Ir atom dissolved interstitially in amorphous WO3, in the +3 charge state, mean over the most stable site of each cell by r2SCAN (remark: this method missed its lab check; a learned potential made the glass) -> nearest-neighbor distance of Ir 1.92 Å
zinc-blende cadmium telluride, In–As complex (In(Cd)–As(Te)), charge 0, atom: Cd with 1 As at 2.62 Å and 3 Te at 2.87 to 2.88 Å, 2.6 Å from the defect by r2SCAN ΔSCF (remark: such values missed their lab check, which had only other elements) -> Cd 3d binding energy shift with respect to the pristine bulk -0.24 eV, initial-state term of ΔE_B(Cd 3d) (defective minus perfect crystal) -0.20 eV, screening contribution to the Cd 3d binding-energy shift with respect to the pristine crystal -0.04 eV